DFT results

Calculations on the (110) facet of Hf5CoZn4 [#123] (9.1 Å thick film) with SevenNet-l3i5 (machine-learned potential) yield a surface energy of 1.2 J/m². With r2SCAN+D3(BJ)-ATM, we obtain for the (100) surface of perovskite YGaO3 [Pnma] (11.1 Å film) a surface energy of 1.6 J/m².